* Mg$_2$SnSi$_2$O$_8$ [C2/m, no. 12]: DFT (r2SCAN) E$_{form}$ -2.6 eV atom⁻¹
* Mg-Au-Ga compound MgAu$_2$Ga [Fm-3m, no. 225]: DFT-PBEsol E$_{form}$ -0.4 eV atom⁻¹
* ordered Cd$_{0.6}$Zn$_{0.4}$Se$_{0.8}$Te$_{0.2}$ [R3m, no. 160]: hybrid DFT (HSE06) E$_{form}$ -0.7 eV atom⁻¹
* Ni6CoSi7 [P4/mmm]: PET-OMat-S (machine-learned potential) E$_{form}$ -0.3 eV atom⁻¹
* Ag3AuSb4Te4 [P-1], P-1 order with 50% unlike pairs: optB88-vdW (remark: doubtful: it includes the strain energy of another functional's geometry) E$_{form}$ 0.0 eV atom⁻¹
* ordered LiTa$_{0.5}$Nb$_{0.5}$O$_3$ [R3, no. 146]: DFT (LDA) (remark: doubtful: it includes the strain energy of another functional's geometry) E$_{form}$ -3.0 eV atom⁻¹
* Na2PbI4 [Imma], Imma order with 46% unlike pairs: DFT (r2SCAN) E$_{form}$ -1.3 eV atom⁻¹
* Ca2FeIr4Ge3 [P-4m2]: PET-OMat-S (machine-learned potential) E$_{form}$ -0.5 eV atom⁻¹
* CuGa$_2$Te$_4$ (copper gallium telluride) [I-42m, no. 121], initial structure Fmm2: DFT (r2SCAN) E$_{form}$ -0.3 eV atom⁻¹
* SnMn$_2$SeS$_2$ [C2/m, no. 12]: DFT-PBEsol (remark: not the ground state) E$_{form}$ -0.4 eV atom⁻¹
* WAlSe$_4$ (tungsten aluminum selenide) [Cmmm, no. 65]: hybrid DFT (HSE06) (remark: doubtful: it includes the strain energy of another functional's geometry) E$_{form}$ -0.3 eV atom⁻¹
* La-Zn-Cu compound La$_2$Zn$_2$Cu [C2/m, no. 12]: r2SCAN+SOC (remark: doubtful: it includes the strain energy of another functional's geometry) E$_{form}$ -0.3 eV atom⁻¹
* PtAl$_2$SnO$_6$ (platinum aluminum tin oxide) [R3, no. 146]: hybrid DFT (HSE06) E$_{form}$ -1.7 eV atom⁻¹
* Mg$_4$CdHgS$_6$ (magnesium cadmium mercury sulfide) [P1, no. 1]: WC (remark: doubtful: it includes the strain energy of another functional's geometry) E$_{form}$ -1.1 eV atom⁻¹
* C$_6$H$_8$Cl$_2$N$_2$Pt [P2/c, no. 13]: LAK (remark: doubtful: it includes the strain energy of another functional's geometry) E$_{form}$ -0.3 eV atom⁻¹
* Cu$_3$InSe$_6$ (copper indium selenide) [Cmmm, no. 65]: DFT (r2SCAN) E$_{form}$ -0.1 eV atom⁻¹